Task: estimate the r²SCAN molecular dynamics result for the recoil ejection of F from the surface of initially bare MgO(100), then modified (O replaced by 2 F: 2.8 per nm²) (kick along the outward normal to the F atom, which has 4 F-Mg bonds to the surface and lies 2.01 Å below the highest atom, 1.41 nm² cell at 0 K, one trajectory after a recoil of 17.41 eV).
Answer: normal component of the F kinetic energy after 4.09 fs 16.38 eV, normal component of the F kinetic energy after 8.42 fs 13.47 eV, normal component of the F kinetic energy after 12.45 fs 10.22 eV, normal component of the F kinetic energy after 17.79 fs 7.78 eV, normal component of the F kinetic energy after 24.25 fs 6.43 eV and normal component of the F kinetic energy after 29.97 fs 5.51 eV

Task: estimate the r²SCAN molecular dynamics result for the recoil ejection of F from the surface of rearranged form of bare monoclinic HfO2(001), then modified (O replaced by 2 F: 0.9 per nm²) (kick along the outward normal to the F atom, which has 2 F-Hf bonds to the surface and is outermost, 1.06 nm² cell at 0 K, one trajectory after a recoil of 8.717 eV) (remark: the fragment may still share charge with the slab where its flight was stopped).
Answer: normal component of the F kinetic energy after 55.91 fs 2.00 eV